MS1 predicts that a (10-10)-oriented surface of SrZnO2 (P3121) (16.3 Å thick) (remark: doubtful: it includes the strain energy of another functional's geometry) has a surface energy γ of 0.95 J m-2. EAM (force field) gives a (110)-oriented surface of Au3Cu2 (I4/mmm) (8.0 Å thick) a surface energy γ of 1.37 J m-2. Experimentally, Cu0.4Au0.6 (alloy) has a mean surface energy of 0.91 J/m² (1123 K). MACE-MPA-0 (machine-learned potential) gives the (0001) surface of Pd3In (P63/mmc) (11.3 Å film) a surface energy γ of 1.17 J m-2. PET-OMAD-S (machine-learned potential) predicts that a (11-20)-oriented surface of TaMoN2 (P-6m2) (7.2 Å thick) has a surface energy γ of 2.55 J m-2. r2SCAN+D3(BJ) gives a (010)-oriented surface of KNa2P (Pmmn) (12.8 Å thick) a surface energy γ of 0.45 J m-2. HSEsol gives a (010)-oriented surface of MgNiSi (Pnma) (11.9 Å thick) (remark: doubtful: it includes the strain energy of another functional's geometry) a surface energy γ of 1.61 J m-2. hybrid DFT (HSE06) gives a (110)-oriented surface of half-Heusler VRuSb (8.4 Å thick) (remark: doubtful: it includes the strain energy of another functional's geometry) a surface energy γ of 1.86 J m-2. DFT-LDA gives a (110)-oriented surface of Ti2TaGe (P4/mmm) (11.7 Å thick) (remark: doubtful: it includes the strain energy of another functional's geometry) a surface energy γ of 2.10 J m-2. r2SCAN+rVV10 predicts that a (100)-oriented surface of Co3AlSi5 (C2/c) (11.4 Å thick) (remark: doubtful: it includes the strain energy of another functional's geometry) has a surface energy γ of 2.10 J m-2. DFT (r2SCAN) gives a (11-20)-oriented surface of pilsenite (Bi4Te3) (R-3m) (11.2 Å thick) (remark: doubtful: it includes the strain energy of another functional's geometry) a surface energy γ of 0.47 J m-2. hybrid DFT (HSE06) predicts that a (010)-oriented surface of Zr2NiGe2 (C2/m) (7.9 Å thick) (remark: doubtful: it includes the strain energy of another functional's geometry) has a surface energy γ of 2.25 J m-2. DFT (r2SCAN) gives a (11-20)-oriented surface of Ru2CoNi3 (P3m1) (6.5 Å thick) (remark: doubtful: it includes the strain energy of another functional's geometry) a surface energy γ of 2.52 J m-2.